{"compound": "PaBiK2O6", "space_group": "No. 216", "method": "r2SCAN", "mass of O2 liberated in step 1 per unit mass of starting material [%]": 2.6}
{"compound": "Cr4C3N", "space_group": "Fmm2", "method": "r2SCAN", "crystal density [g/cm^3]": 6.62, "decomposition energy ΔE_d (compound minus competing phases) [meV atom⁻¹]": 112, "E_coh [eV atom⁻¹]": 5.30, "DOS at E_F [per eV per atom]": 0.28}
{"compound": "Co3SbTe2", "space_group": "Cmcm", "method": "r2SCAN", "magnetization M [μB/atom]": 0.67}
{"compound": "HfSiAs", "space_group": "No. 62", "method": "r2SCAN", "magnetization M [μB/atom]": 0.00}
{"compound": "LiZn6IO4F12", "space_group": "Pmmm", "method": "r2SCAN+rVV10", "B_0 [GPa]": 108}
{"compound": "Sr2N", "space_group": "No. 166", "experiment": "density 3.547 g/cm³ (X-ray)", "method": "r2SCAN+rVV10", "crystal density [g/cm^3]": 3.57, "decomposition energy ΔE_d (compound minus competing phases) [meV atom⁻¹]": -94, "E_coh [eV atom⁻¹]": 3.61, "DOS at E_F [per eV per atom]": 0.29}
{"compound": "Ta2MnO6", "space_group": "No. 136", "method": "r2SCAN+U", "max. atomic moment [μ_B]": 4.20, "J_s [T]": 0.00, "energy by which FM order is favored over the best competing order [meV per magnetic atom]": -5}
{"compound": "Ir2MnW", "space_group": "No. 123", "method": "r2SCAN", "magnetization M [μB/atom]": 0.00}
{"compound": "NaB4C2N3", "space_group": "No. 15", "method": "HSE06", "calculated E_g^dir [eV]": 3.18}
{"compound": "Zn7NiLi24P4", "space_group": "No. 156", "method": "PBEsol", "calculated band gap E_g [eV]": 0.00}
{"compound": "Tm2BaO4", "space_group": "No. 174", "method": "r2SCAN", "formation energy per atom [eV atom⁻¹]": -3.63}
{"compound": "Nd2Si2O7", "space_group": "P41212", "system": "F on O's site", "method": "the study of a defect (r2SCAN, against HSE06's band edges)", "ΔH_f of the defect at E_F = E_VBM + E_g/2 in its most favorable growth limit [eV]": -0.04}
{"compound": "Sc5Ti2B8C2H2", "space_group": "No. 166", "method": "r2SCAN", "atomic volume [Å³/atom]": 10.0}
{"compound": "Ti2CaO4", "space_group": "No. 63", "method": "r2SCAN", "crystal density [g/cm^3]": 4.44, "decomposition energy ΔE_d (compound minus competing phases) [meV atom⁻¹]": 32, "E_coh [eV atom⁻¹]": 6.49, "DOS at E_F [per eV per atom]": 0.39}
{"compound": "InAuSe2", "space_group": "No. 166", "method": "HSE06", "magnetization M [μB/atom]": 0.00}
{"compound": "Ga4BeIr6Si(1 0 6) slab", "space_group": "No. 99", "method": "r2SCAN", "surface energy σ [J m⁻²]": 1.39}
{"compound": "Ta3SbO9", "space_group": "P21/m", "method": "HSE06", "formation energy per atom [eV atom⁻¹]": -2.59}
{"compound": "Ni4LaB(10-10) slab", "space_group": "No. 191", "system": "no spin", "method": "r2SCAN", "surface energy σ [J m⁻²]": 1.81}
{"compound": "ZnCaBa", "space_group": "No. 63", "method": "r2SCAN", "atomic volume [Å³/atom]": 39.1}
{"compound": "Rb2TeCl2F4", "space_group": "No. 2", "method": "r2SCAN", "atomic volume [Å³/atom]": 24.5}
{"compound": "AgHgVO4", "space_group": "C2/c", "system": "(130) surface", "method": "r2SCAN", "surface energy σ [J m⁻²]": 0.38}
{"compound": "InKO2", "space_group": "No. 61", "method": "r2SCAN", "shear modulus [GPa]": 23, "Young's modulus (Y) [GPa]": 57}
{"compound": "Ti12Zr5PdPb18O54", "space_group": "No. 6", "method": "r2SCAN", "formation energy per atom [eV atom⁻¹]": -2.49}
{"compound": "Cs2Rb2Ge4Nb2O15", "space_group": "C2", "method": "r2SCAN", "B_0 [GPa]": 50}
{"compound": "LaIn3(BO3)4", "space_group": "R-3", "method": "HSE06", "calculated band gap including spin-orbit coupling [eV]": 4.91, "crystal density [g/cm^3]": 5.29, "decomposition energy ΔE_d (compound minus competing phases) [meV atom⁻¹]": 12}
{"compound": "Ca2Al2S5", "space_group": "C2/c", "method": "HSE06", "magnetization M [μB/atom]": 0.00}
{"compound": "HfBeTe", "space_group": "No. 164", "method": "r2SCAN+rVV10", "atomic volume [Å³/atom]": 20.5}
{"compound": "Cd4TeSe3", "space_group": "No. 215", "method": "r2SCAN+rVV10", "atomic volume [Å³/atom]": 29.9}
{"compound": "AlCu4Zr", "space_group": "No. 216", "method": "r2SCAN", "formation energy per atom [eV atom⁻¹]": -0.20}
{"compound": "SnPb3Al2Zr8MgN4", "space_group": "No. 6", "method": "r2SCAN", "magnetization M [μB/atom]": 0.00}
{"compound": "2H-AuAlO2", "space_group": "P63/mmc", "method": "r2SCAN+rVV10", "crystal density [g/cm^3]": 9.63, "decomposition energy ΔE_d (compound minus competing phases) [meV atom⁻¹]": 19, "E_coh [eV atom⁻¹]": 5.44}
{"compound": "Ga4As2O9", "space_group": "No. 26", "method": "r2SCAN", "shear modulus [GPa]": 60, "Young's modulus (Y) [GPa]": 154}